Calculated properties

Compound	System	Theory	Remark	¹⁷O quadrupolar coupling constant C_Q [MHz]	Electric-field-gradient (EFG) asymmetry η
low-density a-InGaZnO4 (ρ = 4.75 g/cm³)	O atom (bonded to 2 In and 1 Ga; 2.69 Å from the defect) at an O vacancy holding one H (charge -1; as H on metal; the missing O was bonded to 2 In and 1 Ga; nearest metals Ga at 1.6 Å, In at 2.3 Å, Ga at 3.3 Å, In at 3.6 Å and In at 3.7 Å)	r2SCAN	such values missed their lab check; a learned potential made the glass; metals trap two of the electrons, and in HSE06 such forms are almost never as stable as charge +1	5.58	0.49